Simulation summary

V2MgO6 (#12), under biaxial strain of +1.6% in the (001) plane, other dimensions fixed | DFT-r2SCAN | mean long-wavelength refractive index 1.953